Simulation summary

Ru-Rh-Pt compound Ru2Rh3Pt4 [C2/m]
functional: mBEEF
remark: doubtful: it includes the strain energy of another functional's geometry
E_f: -0.04 eV per atom

Ti4GaGeN2 [P-6m2]
functional: PET-OMAD-S (machine-learned potential)
E_f: -1.37 eV per atom

Hf2TiSnTe5S3 [Pm]
functional: rev-vdW-DF2
E_f: -0.84 eV per atom

Ba-Ag compound Ba3Ag8 [Immm]
functional: PET-OMat-S (machine-learned potential)
E_f: -0.23 eV per atom

ordered Hf0.5Zr1.5NbVN4 [P1]
functional: MACE-MPA-0 (machine-learned potential)
E_f: -1.36 eV per atom

Y-Au-Al compound YAu8Al2 [C2/m]
functional: r²SCAN
E_f: -0.43 eV per atom

Cu3AgCd2Ge2Se4Te4 [P1]
functional: HSE06
E_f: -0.36 eV per atom

palladium gold tin arsenide PdAu4SnAs2 [Immm]
functional: PET-MAD-S 1.6 (machine-learned potential)
E_f: 0.03 eV per atom

scandium aluminum telluride ScAl2Te4 [Imma]
functional: r²SCAN
E_f: -0.73 eV per atom

Fe-Co compound FeCo4 [I4/m]
functional: r²SCAN
E_f: -0.11 eV per atom

palladium cobalt nickel antimonide Pd2CoNiSb8 [P-1]
functional: HSE06
E_f: -0.28 eV per atom

ordered In0.8Ga0.2P0.8As0.2 [I-4m2]
functional: vdW-DF2
remark: doubtful: it includes the strain energy of another functional's geometry
E_f: -0.18 eV per atom

zirconium niobium carbide ZrNb3C3 [R3m]
functional: MACE-MPA-0 (machine-learned potential)
E_f: -0.56 eV per atom

AgH3NBr [P21/m]
functional: PET-OMat-S (machine-learned potential)
E_f: -0.46 eV per atom

Ca2MgRh3 [P63/mmc]
functional: BLYP
remark: doubtful: it includes the strain energy of another functional's geometry
E_f: -0.62 eV per atom

Mg-Y compound Mg5Y [R32]
functional: vdW-DF-C09
remark: doubtful: it includes the strain energy of another functional's geometry
E_f: 0.02 eV per atom

Zr-Pt-Zn-Al compound Zr3Pt3ZnAl2 [Amm2]
functional: PET-OMat-S (machine-learned potential)
E_f: -1.00 eV per atom

Ti-Mn-Pt-Al compound TiMnPtAl [F-43m]
functional: GGA-PBEsol
E_f: -0.72 eV per atom

scandium bismuth sulfide Sc3BiS6 [P21/m]
functional: HSE06
E_f: -1.68 eV per atom

Sn3GeSSe7 [Cm], sheet, 1 layer
functional: r²SCAN
remark: doubtful: it includes the strain energy of another functional's geometry
E_f: -0.34 eV per atom

ordered Na2AgI2.5Cl0.5 [C2/m]
functional: MACE-MPA-0 (machine-learned potential)
E_f: -1.10 eV per atom

Ag6SiSO8 [I41/amd]
functional: r²SCAN+D3(BJ)
E_f: -1.09 eV per atom

Ti-W compound Ti3W4 [R-3m]
functional: LDA
remark: doubtful: it includes the strain energy of another functional's geometry
E_f: -0.02 eV per atom

Sc-Au-Ga compound ScAu8Ga2 [C2/m]
functional: HSE06
remark: doubtful: it includes the strain energy of another functional's geometry
E_f: -0.30 eV per atom